Calculated properties

Si, nearest-neighbor Zn_Si–C_Si pair, charge -1, spin 1/2, about Cs symmetry, nucleus: Si with 4 Si at 2.35 to 2.36 Å, 3.88 Å from the atom with the most spin, mean of 2 alike; r2SCAN on HSE06 geometries (remark: the isotropic part lacks core polarization); isotropic ²⁹Si hyperfine coupling a: -10.5 MHz; axial ²⁹Si hyperfine coupling b (A∥ = a + 2b): -2.71 MHz